{"formula": "CrNi3Te4", "sg": "#215", "case": "neutral vacant Cr site, 32-atom cell, from the pure elements", "xc": "r²SCAN", "remark": "doubtful: it includes the strain energy of another functional's geometry", "E_f [eV]": 0.49}
{"formula": "SnGe13", "sg": "#44", "case": "neutral antisite Sn on the Ge sublattice (site 6 of 7), 28-atom cell, Ge-rich", "xc": "r²SCAN", "E_f [eV]": -0.01}
{"formula": "Zr4ZnN3", "sg": "#194", "case": "neutral vacant Zr site (6-fold site), 48-atom cell, from the pure elements", "xc": "GGA-PBEsol", "E_f [eV]": 4.46}
{"formula": "Y2AuIn8", "sg": "#123", "case": "neutral interstitial Y, 33-atom cell, from the pure elements", "xc": "HSE", "remark": "doubtful: it includes the strain energy of another functional's geometry", "E_f [eV]": -0.03}
{"formula": "CdGa2SiO6", "sg": "#164", "case": "neutral vacant O site (next to 3 Si), 40-atom cell, from the pure elements", "xc": "SevenNet-0 (machine-learned potential)", "E_f [eV]": 4.25}
{"formula": "MgPt3", "sg": "#139", "case": "neutral antisite Pt on the Mg sublattice, 32-atom cell, Mg-rich", "xc": "MS0", "remark": "doubtful: it includes the strain energy of another functional's geometry", "E_f [eV]": 3.12}
{"formula": "Sc5Sb4Bi", "sg": "Immm", "case": "neutral Sc vacancy (site 2 of 3), 30-atom cell, from the pure elements", "xc": "r2SCAN+SOC", "remark": "doubtful: it includes the strain energy of another functional's geometry", "E_f [eV]": 3.94}
{"formula": "Ti3AuN2", "sg": "P63/mmc", "case": "neutral Au vacancy, 48-atom cell, from the pure elements", "xc": "PET-OMat-S (machine-learned potential)", "E_f [eV]": 1.76}
{"formula": "MgHg6Te7", "sg": "#8", "case": "neutral interstitial Te, 42-atom cell, from the pure elements", "xc": "GGA-PBEsol", "E_f [eV]": 1.19}
{"formula": "Rb2Zn3O4", "sg": "#15", "case": "neutral vacant Zn site (site 1 of 2), 36-atom cell, from the pure elements", "xc": "GGA-PBEsol", "E_f [eV]": 4.14}
{"formula": "MgZrGa2", "sg": "#123", "case": "neutral vacant Ga site, 32-atom cell, from the pure elements", "xc": "r²SCAN", "E_f [eV]": 1.57}
{"formula": "Nb5S2", "sg": "#2", "case": "neutral antisite S on the Nb sublattice (13-fold site), 28-atom cell, Nb-rich", "xc": "AM05", "remark": "doubtful: it includes the strain energy of another functional's geometry", "E_f [eV]": 2.44}
{"formula": "SrYAgSTe2", "sg": "Cmcm", "case": "neutral Ag-on-Y antisite, 36-atom cell, from the pure elements", "xc": "HSE", "remark": "doubtful: it includes the strain energy of another functional's geometry", "E_f [eV]": 6.04}
{"formula": "Sc4Pd2AgIn", "sg": "#166", "case": "neutral vacant Sc site (8-fold site), 32-atom cell, from the pure elements", "xc": "GGA-PBEsol", "E_f [eV]": 1.85}
{"formula": "Sr2MgGa3Sn4", "sg": "C222", "case": "neutral Sn vacancy (site 3 of 3), 30-atom cell, from the pure elements", "xc": "GGA-PBEsol", "E_f [eV]": 0.52}
{"formula": "Y3Pt2Zn9", "sg": "#12", "case": "neutral vacant Zn site (9-fold site), 28-atom cell, from the pure elements", "xc": "HSE", "remark": "doubtful: it includes the strain energy of another functional's geometry", "E_f [eV]": 1.00}
{"formula": "V2MoSi", "sg": "#131", "case": "neutral antisite Si on the vanadium sublattice, 32-atom cell, from the pure elements", "xc": "PET-OMat-S (machine-learned potential)", "E_f [eV]": 0.73}
{"formula": "InAl4P4Sb", "sg": "#160", "case": "neutral vacant P site (site 1 of 4), 40-atom cell, from the pure elements", "xc": "HSE", "remark": "doubtful: it includes the strain energy of another functional's geometry", "E_f [eV]": 2.85}
{"formula": "Y6C2N", "sg": "#12", "case": "neutral vacant C site, 36-atom cell, from the pure elements", "xc": "r2SCAN+SOC", "remark": "doubtful: it includes the strain energy of another functional's geometry", "E_f [eV]": 1.99}
{"formula": "ScPd14Zn", "sg": "#123", "case": "neutral B interstitial, 32-atom cell, from the pure elements", "xc": "HSE", "remark": "doubtful: it includes the strain energy of another functional's geometry", "E_f [eV]": -1.49}
{"formula": "ZrPd4Zn5", "sg": "#123", "case": "neutral vacant Zr site, 40-atom cell, from the pure elements", "xc": "PET-MAD-S 1.6 (machine-learned potential)", "E_f [eV]": 1.63}
{"formula": "Ba2GaSnAs", "sg": "#2", "case": "neutral vacant Ba site (10-fold site), 30-atom cell, from the pure elements", "xc": "r²SCAN", "remark": "doubtful: a label or description may not fit the structure that was computed", "E_f [eV]": 4.31}
{"formula": "Ca6RuO8", "sg": "#139", "case": "neutral H interstitial, 30-atom cell, from the pure elements", "xc": "GGA-PBEsol", "E_f [eV]": 0.35}
{"formula": "Zr3Ir2RhAl3", "sg": "P31m", "case": "neutral Ir vacancy, 27-atom cell, from the pure elements", "xc": "r2SCAN+SOC", "remark": "doubtful: it includes the strain energy of another functional's geometry", "E_f [eV]": 2.89}
{"formula": "Ru2PtGa4", "sg": "#139", "case": "neutral He interstitial, 28-atom cell, from the pure elements", "xc": "WC", "remark": "doubtful: it includes the strain energy of another functional's geometry", "E_f [eV]": 1.18}
{"formula": "NaBiHf2O6", "sg": "#12", "case": "neutral vacant O site (2-fold site), 30-atom cell, from the pure elements", "xc": "r²SCAN", "remark": "doubtful", "E_f [eV]": 4.57}
{"formula": "Sc6CoTe2", "sg": "#189", "case": "neutral antisite Te on the Sc sublattice (13-fold site), 27-atom cell, from the pure elements", "xc": "DFT-LDA", "remark": "doubtful: it includes the strain energy of another functional's geometry", "E_f [eV]": -0.57}
{"formula": "MgPd4Sb", "sg": "#12", "case": "neutral antisite Sb on the Pd sublattice (next to 3 Mg, 7 Pd and 2 Sb), 36-atom cell, from the pure elements", "xc": "r²SCAN", "remark": "doubtful: it includes the strain energy of another functional's geometry", "E_f [eV]": 0.78}
{"formula": "RuNiAl12", "sg": "Amm2", "case": "neutral Al vacancy (next to 10 Al and 1 Ni), 42-atom cell, from the pure elements", "xc": "HSE", "remark": "doubtful: it includes the strain energy of another functional's geometry", "E_f [eV]": -0.46}
{"formula": "In2Ga6N7As", "sg": "#156", "case": "neutral vacant In site (site 1 of 2), 48-atom cell, from the pure elements", "xc": "PET-OMat-S+D3(BJ) (machine-learned potential)", "E_f [eV]": 5.27}
{"formula": "Hf3RhCo2Al3", "sg": "#157", "case": "neutral antisite Al on the Co sublattice, 27-atom cell, from the pure elements", "xc": "r²SCAN", "E_f [eV]": 0.02}
{"formula": "Hf2TaS2Se4", "sg": "#156", "case": "neutral vacant Ta site, 36-atom cell, from the pure elements", "xc": "r2SCAN+D3(BJ)", "E_f [eV]": 3.21}